{"formula": "ZnSn2Bi", "sg": "R3m", "xc": "r²SCAN+rVV10", "average QTAIM atomic volume of Zn [Å^3]": 17.9, "average QTAIM atomic volume of Sn [Å^3]": 27.4, "average QTAIM atomic volume of Bi [Å^3]": 33.8}
{"formula": "LiAlTeSe", "sg": "Cc", "xc": "r²SCAN+rVV10", "number of electrons in occupied 3p states per Al atom": 1.7, "number of electrons in occupied 5s states per Te atom": 1.7, "occupied Te 5s band centre relative to the VBM [eV]": -10.25, "number of electrons in occupied 5p states per Te atom": 4.7, "occupied Te 5p band centre relative to the VBM [eV]": -1.48, "number of electrons in occupied 4p states per Se atom": 4.8}
{"formula": "Nb2FeAu", "sg": "P4/mmm", "xc": "DFT (r2SCAN)", "number of electrons in occupied 4d states per Nb atom": 4.4, "DOS-weighted average of E − EF over occupied Nb 4d states [eV]": -2.22, "number of electrons in occupied 3d states per Fe atom": 6.7, "DOS-weighted average of E − EF over occupied Fe 3d states [eV]": -2.23, "number of electrons in occupied 5d states per Au atom": 9.6, "DOS-weighted average of E − EF over occupied Au 5d states [eV]": -5.26}
{"formula": "SrLa5Te8", "sg": "I-4", "xc": "r²SCAN+rVV10", "plasma frequency ωp [eV]": 1.42, "root mean square (RMS) electron velocity on the Fermi surface [×10⁵ m/s]": 1.99, "ρλ [×10⁻¹⁶ Ω m²]": 50.3, "lowest free-carrier plasma energy [eV]": 1.35, "largest intraband plasma frequency [eV]": 1.54, "ρλ along the most favorable axis [×10⁻¹⁶ Ω m²]": 45.2}
{"formula": "La2Rh3Sn5", "sg": "Ibam", "xc": "DFT (r2SCAN)", "density of states at the Fermi level with spin-orbit coupling [per eV per atom]": 0.49}
{"formula": "YPO4·2H2O", "sg": "C2/c", "xc": "r²SCAN+rVV10", "me* [mₑ]": 0.57}
{"formula": "Co3ZnIn2", "sg": "P4/mmm", "xc": "DFT (r2SCAN)", "modulus of the indium nuclear quadrupole coupling e²Qq/h [MHz]": 14.7, "frequency of the uppermost In NQR line [MHz]": 2.43}
{"formula": "Y4MgAu5", "sg": "P4/mmm", "xc": "DFT (r2SCAN)", "minimum Mg–Au interatomic distance [Å]": 2.95, "minimum Y–Au interatomic distance [Å]": 3.06}
{"formula": "FrK2F3", "sg": "P-3m1", "xc": "DFT (r2SCAN)", "volume per atom [Å^3/atom]": 22.0}
{"formula": "MgMnB2O5", "sg": "P-1", "xc": "r²SCAN+U", "me* [mₑ]": 0.50}
{"formula": "CuZrF6", "sg": "I4/mmm", "xc": "DFT (r2SCAN)", "basal-plane hole effective mass [mₑ]": 12, "hole mass parallel to the c-axis [mₑ]": 1.1}
{"formula": "Cs2TiSnO4", "sg": "Pmmn", "xc": "DFT (r2SCAN)", "volume per atom [Å^3/atom]": 21.4}